Simulation summary

## rutile titanium dioxide (P42/mnm, no. 136), Ir substitutional on Ti (IrTi), μ_tot(q = -1) = 0 μB, μ_tot(q = -2) = 1 μB
HISS results
remark: depends on the cell's size; the host also self-traps holes; such values missed their lab check
emission FWHM at 0 K for hole capture in charge state -2: 0.62 eV

## the gas-phase protolysis IrCl(CO)3 + (CH3)2NNH2 → Ir(CH3N(CH3)NH)(CO)3 + HCl
collision-limit rate theory on PW6B95-D3(BJ)//ωB97X-D3(BJ) results
remark: the same calculation in ωB97M-V missed its lab check on rates; no saddle was found, and the real rate may be far lower
upper bound on log10(k_∞/cm³ molecule⁻¹ s⁻¹) at 100 °C: -21.7
upper bound on log10(k_∞/cm³ molecule⁻¹ s⁻¹) at 200 °C: -19.5
upper bound on log10(k_∞/cm³ molecule⁻¹ s⁻¹) at 300 °C: -18.0
upper bound on log10(k_∞/cm³ molecule⁻¹ s⁻¹) at 400 °C: -16.9

## step Ru(acac)2(CO)2* → Ru(acac)2(CO)* + CO* on the (10-15) face of ruthenium precovered by 5.9 Si atoms per nm², 1.69 nm² cell, acac: acetylacetonate
harmonic transition-state theory on RPBE//rev-vdW-DF2 results
remark: may be too fast, as any rise to the separated fragments isn't counted; the reactant is unbound in this method, so this means little
log10 of the rate constant of the forward reaction in s⁻¹ at 200 °C: 12.5
log10 of the rate constant of the forward reaction in s⁻¹ at 300 °C: 12.5
log10 of the rate constant of the forward reaction in s⁻¹ at 400 °C: 12.5

## individual Co adatom on Pt(111) at +3% (tensile) in-plane biaxial strain
transition-state theory on r2SCAN+rVV10 with PBEsol's prefactor results
remark: not checked against measurements; the slab's magnetism may be an artefact
per-path rate constant for hopping in the lowest-barrier direction at 25 °C: 7.4e+08 s⁻¹
per-path rate constant for hopping in the lowest-barrier direction at 100 °C: 4.3e+09 s⁻¹
per-path rate constant for hopping in the lowest-barrier direction at 250 °C: 3.2e+10 s⁻¹
per-path rate constant for hopping in the lowest-barrier direction at 400 °C: 9.8e+10 s⁻¹

## nitrided SiO2 film on the polar 4H-SiC surfaces, C atom (bonded to 1 O at 1.47 Å and 3 Si at 1.93 to 1.98 Å; 2.5 Å from the defect's centre; 0.6 Å into the 4H-SiC from the interface at the C face (000-1) of 4H-SiC) at interstitial H (charge +1; 2.3 Å into the 4H-SiC from the interface at the C face (000-1) of 4H-SiC) in a stack
PBEsol ΔSCF on HSE06 geometries results
remark: atoms' shifts narrowly missed their lab check; one small model of the interface
core-hole screening contribution to the C 1s shift with respect to the same atom in the absence of the defect: -0.02 eV

## gaseous SOBr, name: bromooxosulfur
binary-encounter-Bethe (BEB) theory on G0W0 levels//ωB97X-D3(BJ) results
remark: not checked against measurements
total electron impact ionisation cross-section at 70 eV: 8.75 Å²
total electron impact ionisation cross-section at 100 eV: 8.47 Å²
total electron impact ionisation cross-section at 200 eV: 6.66 Å²
total electron impact ionisation cross-section at 500 eV: 3.88 Å²
total electron impact ionisation cross-section at 1000 eV: 2.34 Å²

## La-doped ferroelectric orthorhombic HfO2 (Pca2_1, 12.5% of cation sites) with charge-compensating vacancies on 3.12% of the O sites and the dopants successively filling adjacent cation planes perpendicular to the a axis, zero stress, Hf28La4O62 supercell, homogeneous polarization switching via the tetragonal phase
r2SCAN+rVV10 results
remark: not checked against measurements; the tetragonal structure is distorted; the reversed state isn't stable
ΔE‡ to reach the t phase: 45.2 meV per formula unit

## α-cristobalite SiO2(101) surface with 4.9 single silanol groups/nm², reaction O-Zr(C5H5)(NMe2)2* + NH3 → O-Zr(NH2)(NMe2)2* + CpH (co-reactant's ligand exchange; following O-H* + ZrCp(NMe2)3 → O-Zr(C5H5)(NMe2)2* + HNMe2; the grafted Zr is bonded to one O of the surface), slab area 1.63 nm² per cell
transition-state theory on HSE06-D3(BJ)//r2SCAN+rVV10 with a ωB97M-V cluster correction results
remark: r2SCAN+rVV10 missed its lab check on barriers; a barrierless path may exist; a higher saddle may lie on the way
log10(k_f/s⁻¹) at 300 °C starting from the adsorbed pre-reaction complex: -1.6
log10(k_f/s⁻¹) at 400 °C starting from the adsorbed pre-reaction complex: 0.6

## a free-standing (001) film of 6 cation layers cut from polar orthorhombic (Pca21) ZrO2, polar axis c, 1×2 cell, with 2 × (OH⁻ added on the positive face and H⁺ added on the negative face), doped with 1 Ca for Zr and 1 O vacancy per 53 Å² cell, dopants in the outermost cation layer at the polarization's negative face
one-shot HSE06 on r2SCAN+rVV10 orbitals and geometries results
remark: the same calculation in r2SCAN+rVV10 missed its lab check; includes a lasting rearrangement of the host; includes a rearrangement of a face with the dopants in the middle
energy change on moving Ca from the film's middle to the site, negative if favorable: -0.668 eV per Ca

## gaseous GaH2Br, name: bromodihydridogallium
binary-encounter-Bethe (BEB) theory on G0W0 levels//ωB97X-D3(BJ) results
remark: this method missed its lab check
σ_max (total electron-impact ionization): 8.22 Å²

## ZnO, layered hexagonal, buckling suppressed by constraint, Y dopant on 8.33% and compensating V_cation on 4.17% of cation sites, fully relaxed Zn42Y4O48 supercell, one special quasi-random structure
r2SCAN+rVV10 results
remark: the same calculation in HSE06 missed its lab check
theoretical band gap E_g (counting any defect levels): 1.43 eV

## amorphous In-Ga oxide (In:Ga = 2:1), Ga atom (bonded to 5 O; 3.95 Å from the defect) at an O vacancy holding one H (charge +1; as H on metal; the missing O was bonded to 4 In; nearest metals In at 2.2 Å, In at 2.2 Å, In at 2.4 Å, In at 2.6 Å and In at 3.6 Å)
r²SCAN results
remark: such values missed their lab check; a learned potential made the glass
⁷¹Ga quadrupolar coupling constant C_Q: -27.9 MHz
EFG asymmetry parameter η: 0.21

## gaseous SiH3CH2SiH2Me, name: 1,3-disilabutane
G0W0@ωB97X-D3(BJ)//ωB97X-D3(BJ) results
BE of occupied level 1 (levels counted from the highest, degeneracies grouped): 11.1 eV
BE of occupied level 2 (levels counted from the highest, degeneracies grouped): 11.4 eV
BE of occupied level 3 (levels counted from the highest, degeneracies grouped): 11.8 eV
BE of occupied level 4 (levels counted from the highest, degeneracies grouped): 12.3 eV
BE of occupied level 5 (levels counted from the highest, degeneracies grouped): 12.4 eV
BE of occupied level 6 (levels counted from the highest, degeneracies grouped): 13.1 eV

## wurtzite ZnO (P63mc), Ag on Zn's site next to Al on Zn's site, charge 0, C1 symmetry, local vibrational mode: the 3rd highest of 8
RPBE at r2SCAN's lattice results
remark: its lab check passed, but had no case like this
harmonic vibrational frequency: 684 cm-1

## HfO2 (polar orthorhombic, No. 29) doped with Sc and V on 9.38% and 9.38% of the cation sites respectively, fully relaxed (zero stress), one Hf26Sc3V3O64 SQS realization, single ferroelectric domain, Voigt axes 1 ∥ long lattice vector and 3 ∥ P counted from fluorite
HSE06 results
remark: not checked against measurements; functionals disagree widely
d33,f (clamped film, along c): -1.93 pm/V

## cubic diamond (carbon), Se on a lattice site (SeC), charge +1, spin 1/2, about Cs symmetry, nucleus: C with 4 C at 1.52 to 1.56 Å, 2.46 Å from the atom with the most spin
PBEsol on HSE06 geometries results
carbon-13 contact hyperfine coupling: 43.3 MHz
¹³C anisotropic hyperfine parameter b (A∥ = a + 2b): 0.68 MHz
net unpaired spin inside the atomic Voronoi polyhedron: 0.023 electrons

## 4H-silicon carbide, Pt substitutional on Si (PtSi), 4H polytype, charge 0, spin 1, on the hexagonal site of Si, about Cs symmetry, nucleus: C with 3 Si at 1.85 to 1.86 Å and 1 Pt at 2.09 Å, 2.09 Å from the atom with the most spin
DD-PBE0 on HSE06 geometries results
remark: the ground state is unsure
carbon-13 contact hyperfine coupling: 21.3 MHz
¹³C anisotropic hyperfine parameter b (A∥ = a + 2b): 10.2 MHz
net unpaired spin inside the atomic Voronoi polyhedron: 0.252 electrons

## sphalerite-type cadmium telluride, Ge substitutional on Cd (GeCd), μ_tot(q = +2) = 0 μB, μ_tot(q = +1) = 1 μB
HSE06 results
(+2/+1) level relative to the valence band maximum: 0.53 eV
(+2/+1) level's depth below the conduction band minimum: 0.99 eV

## (-111) surface of monoclinic HfO2, originally clean, then dosed with 0.8 HBr per nm², recoil ejection of Br from the surface, bromine at the very top of the slab, attached through 3 Br–Hf bonds, recoiling perpendicularly outward, 0 K, 1.31 nm² cell
RPBE on r2SCAN geometries results
remark: not checked against measurements
frozen-geometry removal energy E_rem of neutral Br: 4.48 eV

## a-Ga-Zn-O (cation ratio Ga:Zn = 1:2), O atom (bonded to 1 Ga and 2 Zn; to 2 Ga and 1 Zn without the defect; 3.77 Å from the defect) at interstitial H (charge -1; as a hydroxyl; nearest metals Zn at 2.2 Å, Zn at 2.4 Å, Zn at 2.4 Å, Zn at 2.5 Å and Zn at 2.6 Å)
HSE06 on r2SCAN geometries results
remark: such values missed their lab check; a learned potential made the glass; metals trap two of the electrons, and in HSE06 such forms are almost never as stable as charge +1; includes a lasting rearrangement of the glass; the sign means little, as η is near 1
¹⁷O QCC (C_Q): -4.27 MHz

## transition state for diffusion of F into the Al-terminated γ-TiAl(110) surface, indices of the four-atom cell, the most weakly bound atom of an adsorbed layer of 4.4 F atoms/nm² (3 per cell), with the others left on the surface, between its most stable site on the surface and that up to 2.15 Å deep
rev-vdW-DF2 results
remark: the saddle leads to a state with another adatom moved
height h of F above the top atoms of the bare surface: -1.72 Å
distance from the fluorine atom to its nearest aluminum neighbor: 1.82 Å
distance from the fluorine atom to its nearest titanium neighbor: 1.96 Å
distance between F and its nearest F neighbour in the adsorbed layer: 2.36 Å
net Bader charge of F: -0.96 e

## isolated Co adatom on Cu(100) covered with 0.25 ML of O
PBEsol results
remark: not checked against measurements; the search for paths was incomplete; a saddle lies slightly off the traced path; the added element's arrangement is assumed
lowest-barrier direction's hop activation energy: 1.377 eV

## gas-phase reaction TiI4 + CH3CH2OH → Ti(CH3CH2O)I3 + HI
ωB97X-D3(BJ) results
Δ_rS(298 K, 1 bar): 9.6 J/(mol K)
reaction zero-point energy change ΔE_ZPE: -12.7 kJ mol⁻¹

## amorphous phase of Ru36Si24N40, prepared by melt quenching, static atoms
r2SCAN + Kubo-Greenwood on PBEsol geometries results
remark: this method missed its lab check on glasses; the true value may be far higher, owing to localization; glasses richer in Si come out far too low; some light atoms bonded to each other; its elements have begun to separate, so it may depend on the cell's size; quenched so fast that a real film may be bonded otherwise; not fully relaxed; a learned potential made the glass
ρ_0: 423 μΩ-cm